Calculated properties

compound & space group & case & method & remark & result \\
\hline
Li2 O6 Te1 Zr1 & R3 & (10-17) face & r2SCAN & - & surface formation energy 1.54 J m-2 \\
Hf5 N3 Sc1 & C2/m & (310) face & r2SCAN & - & surface formation energy 2.44 J m-2 \\
Li8Ca5MgSi4N12 & P2/m & - & r2SCAN+U ΔSCF, scaled to measurement & - & est. first 4f-to-5d transition energy of Ce(III) in absorption 1.66 eV \\
Al1 Ca1 Ge1 N3 & P21 & - & r2SCAN & - & magnetic moment 0.00 μB per atom \\
F6 Hf1 Sr1 & Fm-3m & - & HSE06 & - & calculated energy gap 9.28 eV \\
Zr2Ni3Pd6Sn & P63/mmc & - & r2SCAN & - & G-modulus 72 GPa; tensile modulus 192 GPa \\
La2 Ni1 P1 & Cmcm & - & LDA & - & volume 24.4 Å³ per atom \\
In1 O1 Ti2 & C2/m & nonmagnetic calculation & r2SCAN & - & density 6.43 g/cm³; cohesive energy per atom 5.05 eV atom⁻¹; D(E_F) 0.686 per eV per atom \\
EuPt2Si2 & I4/mmm & (103) surface & r2SCAN & - & surface formation energy 1.08 J m-2 \\
Al1 C23 N1 Si23 & Pm & - & HSE06 & - & calculated energy gap 2.79 eV \\
As2 Be1 Si1 & Pna21 & - & r2SCAN & - & volume 19.0 Å³ per atom \\
Cr1 O24 Sr7 Ta4 V4 & P-42m & - & r2SCAN+U & the magnetic order is undecided & maximum local moment m_max 3.28 Bohr magnetons; magnetization 0.09 T; energy change from FM to the most stable non-FM ordering -12.3 meV per magnetic atom \\